Computed values

GGA-PBEsol predicts that a neutral vacant beryllium site (Va_Be) in α-BeSO4 (30-atom simulation cell) has a mean radial shift ⟨Δr⟩ of the defect's first neighbours (negative if inward) of 0.010 Å and a largest atomic shift in the host crystal of 0.378 Å.